Crystal, Space group, Functional, Calculated band gap [eV]
Na2H4Te2O7, P-1, HSE06 hybrid DFT, 5.02
(CH7N4)2(C3H2N8), P2_1, an optimally tuned hybrid, 8.35
TaVO5, Pnma, DD-r2SCANH with spin-orbit coupling, 4.39
Ba2HfO4, I4/mmm, HSE06 hybrid DFT, 4.86